First-principles data

We ran r2SCAN+rVV10 on one fluorine atom on suspended defect-free monolayer 1H-MoS2 (in its as-landed position) and found that its ω_max of the guest (harmonic, fixed sheet) is 303 1/cm and its guest harmonic frequency ω (mode 2 in descending order, sheet held rigid) is 106 1/cm. When 1H-WS2 monolayer (free-standing) with two nearest-possible S vacancies on opposite faces, plus one Cl atom (at the penetration transition state) is calculated with r2SCAN+rVV10 (remark: bonds of the sheet break open), the ω_max of the guest (harmonic, fixed sheet) is 508 1/cm and the guest harmonic frequency ω (mode 2 in descending order, sheet held rigid) is 403 1/cm. When one hydrogen atom on suspended defect-free monolayer 1H-MoS2 (at the penetration transition state) is calculated with r2SCAN+rVV10, the ω_max of the guest (harmonic, fixed sheet) is 1620 1/cm, the guest harmonic frequency ω (mode 2 in descending order, sheet held rigid) is 944 1/cm and the harmonic wavenumber of the guest with the sheet held still, 3rd highest mode, negative if imaginary is -314 1/cm. We ran r2SCAN+rVV10 on one Ne atom on free-standing graphene with a four-atom hole (one C and its three neighbours) (at the penetration transition state) and found that its ω_max of the guest (harmonic, fixed sheet) is 412 1/cm, its guest harmonic frequency ω (mode 2 in descending order, sheet held rigid) is 398 1/cm and its imaginary frequency along the path in the rigid-sheet approximation is 171 1/cm.